DFT results

At the vdW-DF2 level, Ta(NMe2)5 adsorbed on bare W(110) (coverage 0.88 per nm², reacted: split into TaC8H24N4 (on W) and C2H6N (on W), 1 Ta-N bond opened) (remark: the same calculation in r2SCAN+rVV10 missed its lab check; other products may be lower) shows a reactive chemisorption energy, gas-phase reference (negative = exothermic) of -0.93 eV. At the HSE06-D3//r²SCAN+rVV10 level, GaEt3 adsorbed on Si0.5Ge0.5(100)-(2×1), with one Cl on each dimer atom (coverage 0.82 per nm², reacted: split into GaC4H10Cl (with Cl from the surface, on Cl) and C2H5 (on Ge), 1 Ga-C bond opened) (remark: not checked against measurements; one random arrangement of the alloy; other products may be lower) shows a reactive chemisorption energy, gas-phase reference (negative = exothermic) of -1.63 eV. At the r²SCAN+rVV10 level, Cl2 adsorbed on bare Mo(110) (coverage 0.89 per nm², reacted: split into 2 × Cl (on Mo), 1 Cl-Cl bond opened) (remark: this method missed its lab check) shows a reactive chemisorption energy, gas-phase reference (negative = exothermic) of -6.58 eV. According to rev-vdW-DF2, adsorbed SiH$_{3}$(NiPr$_{2}$) on bare Rh(111) (coverage 1.01 per nm², reacted: split into SiC6H14N (on Rh) and 3 × H (on Rh), 3 Si-H bonds opened) (remark: the same calculation in r2SCAN+rVV10 missed its lab check; other products may be lower) has a reactive chemisorption energy, gas-phase reference (negative = exothermic) of -4.32 eV. According to r²SCAN+rVV10, Zr(NMe2)4 adsorbed on TiN(111), with a full layer of O in the places of the next N, and H on one O in three (coverage 0.62 per nm², reacted: ZrC8H26N4 (with H2 from the surface, on O)) (remark: not checked against measurements; an idealized termination; other products may be lower) has a reactive chemisorption energy, gas-phase reference (negative = exothermic) of -3.80 eV. At the ωB97M-V//r²SCAN+rVV10 level, AlCl3 adsorbed at the bare (001) face of monoclinic ZrO2 (coverage 0.93 per nm², reacted: split into AlCl2 (on O and Zr) and Cl (on Zr), 1 Al-Cl bond opened) (remark: not checked against measurements; counts from the monomer, though the vapour can be largely dimers; the surface is metastable, as it has a lower form; other products may be lower) shows a reactive chemisorption energy, gas-phase reference (negative = exothermic) of -5.17 eV. At the rev-vdW-DF2 level, SiH4 adsorbed on bare β-Mo2N(001) (coverage 0.69 per nm², reacted: split into SiH (on Mo) and 3 × H (on Mo), 3 Si-H bonds opened) (remark: the same calculation in r2SCAN+rVV10 missed its lab check; the surface is metastable, as it has a lower form; other products may be lower) shows a reactive chemisorption energy, gas-phase reference (negative = exothermic) of -2.77 eV. At the RPBE-D3//r²SCAN+rVV10 level, Sn(NMe2)4 adsorbed on bare InP(110) (coverage 0.68 per nm², reacted: split into SnC6H18N3 (on In) and C2H6N (on P), 1 Sn-N bond opened) (remark: the same calculation in r2SCAN+rVV10 missed its lab check; other products may be lower) shows a reactive chemisorption energy, gas-phase reference (negative = exothermic) of -2.13 eV. At the r²SCAN+rVV10 level, N$_{2}$O adsorbate on a bare germanium (100) substrate, p(2×2) buckled-dimer surface (coverage 0.78 per nm², reacted: split into N2 (unbound) and O (on Ge), 1 N-O bond opened) (remark: this method missed its lab check; other products may be lower) shows a reactive chemisorption energy, gas-phase reference (negative = exothermic) of -3.07 eV. At the r²SCAN+rVV10 level, XeF2 adsorbed on α-cristobalite SiO2(101) with 4.9 single silanols per nm² (coverage 0.61 per nm², reacted: split into XeOHF (with OH from the surface, unbound) and F (on Si), 1 Xe-F bond opened) (remark: this method missed its lab check; other products may be lower) shows a reactive chemisorption energy, gas-phase reference (negative = exothermic) of -0.83 eV. According to ωB97M-V//r²SCAN+rVV10, CF$_{2}$ on an a-Al$_{2}$O$_{3}$ slab with a surface density of 7.2 F per nm² (coverage 0.90 per nm², reacted: split into CF (on Al and O) and F (on Al), 1 C-F bond opened) (remark: not checked against measurements; one small patch, and a learned potential made the glass; the surface is metastable, as it has a lower form; other products may be lower) has a reactive chemisorption energy, gas-phase reference (negative = exothermic) of -2.92 eV. At the r²SCAN+rVV10 level, BuPO3H2 adsorbed on hydroxylated monoclinic HfO2(-111), with 2.3 terminal OH and 2.3 bridging OH per nm² (coverage 0.76 per nm², reacted: split into C4H10PO3 (on Hf) and H (on O), 1 O-H bond opened) (remark: not checked against measurements; other products may be lower) shows a reactive chemisorption energy, gas-phase reference (negative = exothermic) of -3.58 eV. According to r²SCAN+rVV10, hexafluorobutadiene adsorbed on amorphous Si3N4 with 4.3 NH2 and 4.3 NH per nm² (coverage 0.86 per nm², reacted: split into C4F5 (on N) and F (on Si), 1 C-F bond opened) (remark: not checked against measurements; one small patch, and a learned potential made the glass; the surface is metastable, as it has a lower form; other products may be lower) has a reactive chemisorption energy, gas-phase reference (negative = exothermic) of -2.63 eV. At the rev-vdW-DF2 level, SiH2(NEt2)2 adsorbed on Ru(0001), with a full layer of H in fcc hollows (coverage 0.63 per nm², reacted: SiC8H23N2 (with H from the surface, on Ru)) (remark: not checked against measurements; other products may be lower) shows a reactive chemisorption energy, gas-phase reference (negative = exothermic) of -1.09 eV. At the rev-vdW-DF2//r²SCAN+rVV10 level, acetic acid adsorbed on fluorinated bixbyite Y2O3(111), with 3.1 bridging F per nm² (coverage 0.52 per nm², reacted: split into C2H3O2 (on Y) and H (on O), 1 O-H bond opened) (remark: not checked against measurements; other products may be lower) shows a reactive chemisorption energy, gas-phase reference (negative = exothermic) of -2.43 eV. At the r²SCAN+rVV10 level, hexafluoroacetylacetone (enol) adsorbed on bare β-Ga2O3(010) (coverage 0.73 per nm², reacted: split into C5HO2F6 (on Ga and O) and H (on O), 1 O-H bond opened) (remark: not checked against measurements; the surface is metastable, as it has a lower form; other products may be lower) shows a reactive chemisorption energy, gas-phase reference (negative = exothermic) of -3.26 eV. At the RPBE-D3//r²SCAN+rVV10 level, SiMe2Cl2 adsorbed on bare anatase TiO2(101) (coverage 0.86 per nm², reacted: split into SiC2H6Cl (on O and Ti) and Cl (on Ti), 1 Si-Cl bond opened) (remark: not checked against measurements; other products may be lower) shows a reactive chemisorption energy, gas-phase reference (negative = exothermic) of -1.14 eV. At the rev-vdW-DF2//r²SCAN+rVV10 level, Sn(NMe2)4 adsorbed on bare Si(100), with buckled dimers (p(2×2)) (coverage 0.85 per nm², reacted: split into SnC6H18N3 (on Si) and C2H6N (on Si), 1 Sn-N bond opened) (remark: the same calculation in r2SCAN+rVV10 missed its lab check; other products may be lower) shows a reactive chemisorption energy, gas-phase reference (negative = exothermic) of -5.94 eV. According to r²SCAN+rVV10, atomic F adsorbed on diamond(111), with one H on each top C atom (coverage 1.14 per nm², reacted: HF (with H from the surface, unbound)) (remark: not checked against measurements; other products may be lower) has a reactive chemisorption energy, gas-phase reference (negative = exothermic) of -2.10 eV. According to rev-vdW-DF2//r²SCAN+rVV10, SiH3(NiPr2) adsorbed on bare amorphous InGaZnO4 (coverage 0.86 per nm², reacted: split into SiC6H16N (on Ga and O) and H (on Zn), 1 Si-H bond opened) (remark: not checked against measurements; one small patch, and a learned potential made the glass; other products may be lower) has a reactive chemisorption energy, gas-phase reference (negative = exothermic) of -2.62 eV. At the vdW-DF2 level, adsorbed PH$_{3}$ on bare Ti(0001) (coverage 0.84 per nm², reacted: split into P (on Ti) and 3 × H (on Ti), 3 P-H bonds opened) (remark: the same calculation in r2SCAN+rVV10 missed its lab check) shows a reactive chemisorption energy, gas-phase reference (negative = exothermic) of -5.04 eV. According to r²SCAN+rVV10, H$_{2}$O$_{2}$ adsorbed on the clean AlN(10$\bar{1}$0) surface (coverage 1.08 per nm², reacted: split into O2 (on Al) and 2 × H (on N), 2 O-H bonds opened) (remark: not checked against measurements; other products may be lower) has a reactive chemisorption energy, gas-phase reference (negative = exothermic) of -4.39 eV. At the rev-vdW-DF2 level, GaEt3 adsorbed on bare Ir(111) (coverage 0.98 per nm², reacted: split into GaC2H5 (on Ir) and 2 × C2H5 (on Ir), 2 Ga-C bonds opened) (remark: the same calculation in r2SCAN+rVV10 missed its lab check) shows a reactive chemisorption energy, gas-phase reference (negative = exothermic) of -3.39 eV. According to vdW-DF2, H2S adsorbed on bare NiSi(010), in the setting Pnma, whose b is the shortest axis (coverage 0.89 per nm², reacted: split into SH (on Si) and H (on Si), 1 S-H bond opened) (remark: not checked against measurements; the thin slab distorts; the surface is metastable, as it has a lower form; other products may be lower) has a reactive chemisorption energy, gas-phase reference (negative = exothermic) of -1.43 eV.